DFT results

Task: estimate the VASP (PBEsol) result for H in the W matrix with 10 ppm Hf solute at a temperature of 295 °C.
Answer: trap binding energy 0.212 eV, log₁₀ of the effective diffusivity D_eff in m²/s -8.388, base-10 logarithm of the apparent Sieverts coefficient in mol/(m³ Pa^½) -7.66 and log10(permeability, mol/(s·m·Pa^0.5)) -16.05

Task: estimate the VASP (PBEsol) result for H in Rh with 100 ppm Pd at 155 °C.
Answer: trap binding energy 0.0377 eV, log₁₀ of the effective diffusivity D_eff in m²/s -12.83, base-10 logarithm of the apparent Sieverts coefficient in mol/(m³ Pa^½) -1.33 and log10(permeability, mol/(s·m·Pa^0.5)) -14.15